Simulation summary

Task: estimate the r²SCAN+rVV10 result for PtMoSe4 (C2/m) (remark: without LO-TO splitting).
Answer: highest Γ-point phonon frequency 242 cm-1

Q: What does PBEsol give for Zn5HgSe6 (P1)?
A: The ΔEf is -0.45 eV/atom.

Task: estimate the r2SCAN result for MgVO2 (C2/m).
Answer: Debye temperature (elastic) 801.3 K

Q: What does AM05 give for Zr2WTi2C5 (R3m) (remark: doubtful: it includes the strain energy of another functional's geometry)?
A: The ΔEf is -0.73 eV/atom.

Q: What does PBEsol give for BaTiSe3 (barium titanium selenide) (P4mm)?
A: The bulk modulus is 62 GPa.

Task: estimate the r²SCAN+D3(BJ) result for Sr3Bi2O4Te2 (R-3m).
Answer: electron effective mass m* 0.48 mₑ

Q: What does r2SCAN give for MoSi2-type Cr2Al?
A: The near-Fermi-level density of states (DOS, window half-width ≈ 0.2 eV) is 0.780 states/eV per atom and the Fermi-surface average of vF is 3.023 10⁵ m/s.

Q: What does PBEsol give for scheelite-type barium tungsten oxide (-1% biaxial strain in the (100) plane)?
A: The atomic volume is 16.4 Å^3/atom.

Q: What does DD-RSH-CAM give for C14N2H6SeS (P1)?
A: The calculated smallest direct gap is 2.744 eV.

Q: What does r2SCAN give for K2GaBSe4 (Ama2) (remark: doubtful: it includes the strain energy of another functional's geometry)?
A: The ΔEf is -0.86 eV/atom.

Q: What does MACE-MPA-0 (machine-learned potential) give for SrCd6Zn4 (P-6m2)?
A: The atomic volume is 21.9 Å^3/atom.

Q: What does r2SCAN give for InAlW2O8 (P-3m1) (remark: doubtful: two programs disagree under PBEsol)?
A: The 193 nm extinction coefficient is 1.234.

Task: estimate the LDA result for TiTa2Mo (Immm).
Answer: near-Fermi-level density of states (DOS, window half-width ≈ 0.2 eV) 1.159 states/eV per atom and Fermi-surface average of vF 3.904 10⁵ m/s

Task: estimate the r²SCAN+D3(BJ) result for LiGaSe2 (lithium gallium diselenide) (P4/nmm) (Pccm order with 0% unlike pairs).
Answer: density ρ 5.005 g/cc, mean distance to the closest neighbouring atom 2.577 Å, cell length a 4.496 Å and length of lattice vector c 7.700 Å
As measured, LiGaSe2 (Pna21) has a density of 4.24 g/cm³ (single crystal, calculated from X-ray cell).

Task: estimate the rev-vdW-DF2 result for Bi2Te3 (dibismuth tritelluride) (P-3m1) (-2% biaxial strain in the (0001) plane).
Answer: directionally averaged hole effective mass (harmonic mean) 0.229 mₑ, strain energy per atom 6.431 meV/atom and average in-plane stress (tensile positive) -1.310 GPa
In experiments on unstrained Bi2Te3 (R-3m), the hole mass is 0.2 m_e (300 K).

Task: estimate the r2SCAN result for Hf2S2TeSe (Imm2) (on the lattice of Re2S2TeSe).
Answer: near-Fermi-level density of states (DOS, window half-width ≈ 0.4 eV) 0.188 states/eV per atom